Computed values

At the r2SCAN+rVV10 on rescaled r2SCAN geometries level, O interstitial migration in orthorhombic TiSi (Pnma) (remark: not checked against measurements) shows a migration barrier for diffusion along [010] (without zero-point energy) of 0.68 eV and a migration barrier for diffusion along [010] (with zero-point energy from r2SCAN) of 0.67 eV.

According to r2SCAN+rVV10 on rescaled r2SCAN geometries, N interstitial migration in orthorhombic RhSi (Pnma) (remark: not checked against measurements) has a migration barrier for diffusion along [010] (without zero-point energy) of 0.89 eV and a migration barrier for diffusion along [010] (with zero-point energy from r2SCAN) of 0.86 eV.

At the r2SCAN+rVV10 on rescaled r2SCAN geometries level, N interstitial migration in orthorhombic IrSi (Pnma) (remark: not checked against measurements; reaching this path from the most stable site may cost more) shows a migration barrier for diffusion along [010] (without zero-point energy) of 1.23 eV and a migration barrier for diffusion along [010] (with zero-point energy from r2SCAN) of 1.19 eV.